Zn on Al's site in rhombohedral LaAlO3 (R-3c) (in its lowest form at each charge) was studied in DD-r2SCAN (remark: not checked against measurements), where its charge-state transition level (0/+) referenced to the VBM equals 0.77 eV.